{"compound": "AgGaSnSe4", "space_group": "I-4, No. 82", "method": "HSE06 hybrid DFT", "theoretical Eg [eV]": 1.9, "experimental value": "AgGaSnSe4 (tetragonal): band gap 1.7 eV"}
{"compound": "CuAl3", "space_group": "C2/c, No. 15", "method": "HISS", "theoretical Eg [eV]": 0.0}
{"compound": "LaPbSbO6", "space_group": "P312", "system": "+2% biaxial strain in the (11-20) plane", "method": "DD-RSH-CAM", "theoretical Eg [eV]": 4.9}
{"compound": "RbTlAu2I4", "space_group": "I222, No. 23", "method": "evGW0@r2SCAN", "theoretical Eg [eV]": 4.6}
{"compound": "SbBr3", "space_group": "P-1", "system": "at 1 GPa", "method": "GW (G0W0 from HSE06)", "theoretical Eg [eV]": 3.3}
{"compound": "WAg2Cu", "space_group": "I4/mmm, No. 139", "method": "DFT-LDA", "theoretical Eg [eV]": 0.0}
{"compound": "CaH4Se2Br2", "space_group": "C2/m, No. 12", "method": "B3LYP", "theoretical Eg [eV]": 4.6}
{"compound": "Mg2CaI6", "space_group": "C2/m, No. 12", "method": "HSE06 hybrid DFT", "theoretical Eg [eV]": 4.4}